First-principles data

Q: What does r2SCAN give for Ti5Ga2Ge (I4/mcm)?
A: The average Bader volume of Ti is 12.8 Å3, the average Bader volume of Ga is 21.1 Å3 and the average Bader volume of Ge is 25.1 Å3.

Task: estimate the r²SCAN+rVV10 result for LiIn$_{3}$As$_{2}$Se$_{2}$ (P$\bar{4}$m2).
Answer: m$_{e}$* (∥ ab) 0.088 m0 and conduction-band effective mass along c 0.11 m0

Q: What does r2SCAN give for intermetallic RuPdAl$_{2}$ (Fm$\bar{3}$m)?
A: The real relative permittivity (n² − k²) at 633 nm is -2.2 and the Im(ε) at 633 nm is 15.

Task: estimate the r2SCAN result for Mg3Cu (Pnma).
Answer: CIE L* 93, a* 0.00, CIELAB yellow-blue coordinate b* 0.00 and colour coordinate C* (CIELAB) 0.00

Task: estimate the r²SCAN shifted to the HSE06 gap result for Ba$_{2}$MgPoO$_{6}$ (Fm$\bar{3}$m).
Answer: refractive index n (λ → ∞) 2.04, ion-clamped dielectric constant 4.18, real refractive index (589 nm) 2.15, direct absorption edge (α = 1 μm⁻¹) 2.52 eV, calculated energy difference ΔE (absorption onset minus band gap) 0.50 eV and direct absorption edge (α = 10 μm⁻¹) 3.47 eV

Task: estimate the r²SCAN+rVV10 result for InNbTe$_{2}$ (indium niobium telluride) (P$\bar{6}$m2).
Answer: ε″ (interband, 0.5 eV) 46, ε″ (interband, 0.75 eV) 44, ε″ (interband, 1 eV) 13, ε″ (interband, 1.25 eV) 7.7, ε″ (interband, 1.5 eV) 7.3 and ε″ (interband, 2 eV) 13

Q: What does r2SCAN give for Ca$_{2}$Pd$_{4}$Ge$_{3}$Si (P$\bar{4}$m2)?
A: The 3p-projected electron count per Si site in the occupied bands is 3.0 and the DOS-weighted average of E − E$_{F}$ over occupied Si 3p states is -3.40 eV.

Task: estimate the r2SCAN result for Ti2RhGa2 (P4/mbm).
Answer: 3d-projected electron count per Ti site in the occupied bands 2.8, DOS-weighted average of E − E$_{F}$ over occupied Ti 3d states -1.77 eV, 4d-projected electron count per Rh site in the occupied bands 8.3, DOS-weighted average of E − E$_{F}$ over occupied Rh 4d states -2.70 eV, 4s-projected electron count per Ga site in the occupied bands 1.1 and DOS-weighted average of E − E$_{F}$ over occupied Ga 4s states -7.20 eV

Task: estimate the r²SCAN+rVV10 result for Bi$_{11}$Sb (bismuth antimonide) (Cm).
Answer: density of states at the Fermi energy including spin-orbit interaction 0.04 per eV per atom

Task: estimate the r2SCAN result for CrMnAs (chromium manganese arsenide) (P4/nmm).
Answer: bare plasma frequency ω$_{pl}$ 1.08 eV, v$_{F}$,rms 2.31 ×10⁵ m/s, ρ$_{0}$ × λ 104 ×10⁻¹⁶ Ω m², lowest free-carrier plasma energy 0.93 eV, largest principal plasma frequency 1.15 eV and electrical resistivity times electron mean free path (ρ·λ) for transport along the best axis 90.5 ×10⁻¹⁶ Ω m²

Q: What does HSE06 give for K2CeCl6 (C2/m)?
A: The calculated min. direct gap is 3.36 eV and the calculated energy gap including spin-orbit interaction is 3.28 eV.

Q: What does r²SCAN+rVV10 give for NaCuUTe$_{3}$ (sodium copper uranium telluride) (Cmcm)?
A: The ΔE to next VB (same spin) is 0.04 eV.

Task: estimate the r2SCAN result for HfZr2IrAg2Al3 (Amm2).
Answer: resistivity × MFP, worst axis 22.6 ×10⁻¹⁶ Ω m²

Task: estimate the r2SCAN result for intermetallic AgGa$_{3}$Al$_{6}$ (Cmc2$_{1}$).
Answer: 3p-projected electron count per Al site in the occupied bands 2.0 and DOS-weighted average of E − E$_{F}$ over occupied Al 3p states -4.20 eV

Task: estimate the r2SCAN result for Co$_{3}$PdSb$_{8}$ (cobalt palladium antimonide) (P2/m).
Answer: resistivity × MFP, worst axis 53.8 ×10⁻¹⁶ Ω m²

Q: What does r²SCAN+rVV10 give for LaAuTe2 (Pm)?
A: The formation energy per atom is -1.1 eV atom⁻¹.

Task: estimate the r2SCAN result for CaY$_{3}$S$_{4}$ (calcium yttrium sulfide) (I4/mmm).
Answer: R(450 nm) 8 %, R(550 nm) 69 %, R(633 nm) 83 % and R(650 nm) 85 %

Q: What does HSE06 give for BaFeMo2O8 (C2/m)?
A: The maximum absolute site-projected moment within Fe spheres is 3.48 μB.

Q: What does r²SCAN+rVV10 give for C$_{9}$H$_{12}$OS$_{5}$ (P$\bar{1}$)?
A: The 2p-projected electron count per C site in the occupied bands is 2.8, the C 2p-band center vs. VBM (occupied states) is -5.64 eV, the 1s-projected electron count per H site in the occupied bands is 0.7, the H 1s-band center vs. VBM (occupied states) is -5.73 eV, the 2p-projected electron count per O site in the occupied bands is 4.4 and the O 2p-band center vs. VBM (occupied states) is -3.94 eV.

Q: What does r2SCAN give for Sr2BiAlO6 (I4/m)?
A: The formation energy per atom is -2.5 eV atom⁻¹.

Q: What does r²SCAN+rVV10 give for Y$_{8}$Au$_{3}$Te$_{4}$Se (R$\bar{3}$m)?
A: The mean atomic volume is 27 Å³/atom.

Task: estimate the r²SCAN+rVV10 result for Nb$_{3}$SeICl$_{6}$ (P3m1).
Answer: mean atomic volume 24 Å³/atom

Task: estimate the r2SCAN result for intermetallic V$_{2}$Co$_{2}$Ir (P4/mbm).
Answer: size of the spin moment per cobalt atom with spin-orbit interaction included 0.75 μB

Task: estimate the r2SCAN result for RbNa(BF$_{4}$)$_{2}$ (R$\bar{3}$m).
Answer: Bader partial charge averaged over Rb sites 0.94 e, Bader partial charge averaged over Na sites 0.93 e, Bader partial charge averaged over B sites 2.52 e and Bader partial charge averaged over F sites -0.86 e

Q: What does r²SCAN+rVV10 give for BaPbSiS$_{4}$ (P2$_{1}$/m)?
A: The average Bader volume of Ba is 26.9 Å3, the average Bader volume of Pb is 23.8 Å3, the average Bader volume of Si is 5.4 Å3 and the average Bader volume of S is 30.4 Å3.

Task: estimate the r2SCAN result for intermetallic NiCu$_{4}$Ga (C2/m).
Answer: ε″ (interband, 3 eV) 8.4 and ε″ (interband, 5 eV) 8.0

Task: estimate the r²SCAN+rVV10 result for CaMo2O5(SeO3)2 (P-1).
Answer: shortest Se–O distance 1.66 Å, shortest Mo–O distance 1.71 Å and shortest Ca–O distance 2.35 Å

Task: estimate the r2SCAN result for intermetallic BaAgAu$_{2}$Zn (I$\bar{4}$m2).
Answer: Bader partial charge averaged over Ba sites 1.35 e, Bader partial charge averaged over Ag sites -0.07 e, Bader partial charge averaged over Au sites -0.79 e and Bader partial charge averaged over Zn sites 0.31 e

Q: What does r2SCAN give for FeNi2Au (Pmmm)?
A: The ε″ (interband, 0.5 eV) is 46, the ε″ (interband, 0.75 eV) is 33, the ε″ (interband, 1 eV) is 37, the ε″ (interband, 1.25 eV) is 33, the ε″ (interband, 1.5 eV) is 31 and the ε″ (interband, 2 eV) is 24.

Q: What does r²SCAN+rVV10 give for hexagonal Rb3Bi (P63/mmc)?
A: The elastic constant C$_{11}$ is 21.1 GPa, the elastic constant C$_{12}$ is 9.5 GPa, the elastic constant C$_{13}$ is 3.3 GPa, the elastic constant C$_{33}$ is 23.6 GPa and the elastic constant C$_{44}$ is 3.7 GPa.

Q: What does r2SCAN give for Ca$_{2}$Cu$_{4}$AlGe$_{3}$ (calcium copper aluminum germanide) (P$\bar{4}$m2)?
A: The ε″ (interband, 0.5 eV) is 60, the ε″ (interband, 0.75 eV) is 32, the ε″ (interband, 1 eV) is 19, the ε″ (interband, 1.25 eV) is 15, the ε″ (interband, 1.5 eV) is 14 and the ε″ (interband, 2 eV) is 11.

Q: What does r2SCAN give for intermetallic Fe$_{3}$Rh (Fm$\bar{3}$m)?
A: The R(450 nm) is 53 %, the R(550 nm) is 59 %, the R(633 nm) is 62 % and the R(650 nm) is 62 %.